Calculated properties

Q: What does r2SCAN give for hexagonal NbTaCN (P-6) (biaxially strained by +1.5% in the (11-20) plane, cell otherwise fixed)?
A: The DOS near EF (about ±0.4 eV) is 0.331 states/eV per atom.

Q: What does LDA give for orthorhombic Nb2HfPb3O9 (Cmmm) (-1% equibiaxial strain in (100))?
A: The DOS near EF (about ±0.4 eV) is 0.288 states/eV per atom, the strain energy Es is 2.134 meV/atom and the average in-plane stress (tensile positive) is -2.372 GPa.

Experimentally, MnSe2 (cubic, Pa-3) has an ordered moment of 5 μB (for Mn, 4.2 K).
Q: What does LDA give for cubic manganese diselenide (Pa-3)?
A: The DOS near EF (about ±0.4 eV) is 0.810 states/eV per atom, the spin polarisation of the electronic states near the Fermi level is -87.23 % and the maximum local spin moment is 1.083 μ_B.

Task: estimate the GFN1-xTB (tight binding) result for orthorhombic ordered NbW0.5Mo0.5Se4 (Imm2).
Answer: DOS near EF (about ±0.4 eV) 0.562 states/eV per atom

Q: What does LDA give for cubic niobium(IV) sulfide (Pa-3) (at a pressure of 8 GPa)?
A: The DOS near EF (about ±0.4 eV) is 0.856 states/eV per atom.

Task: estimate the r2SCAN result for orthorhombic VTiO4 (Pnc2).
Answer: DOS near EF (about ±0.4 eV) 0.293 states/eV per atom, spin polarisation of the electronic states near the Fermi level 99.48 % and maximum local spin moment 1.010 μ_B

Q: What does LDA give for orthorhombic SnMo3S8 (Imm2)?
A: The DOS near EF (about ±0.4 eV) is 0.225 states/eV per atom.

Q: What does PBEsol give for monoclinic W2VMoSe8 (P2/m)?
A: The DOS near EF (about ±0.4 eV) is 0.455 states/eV per atom.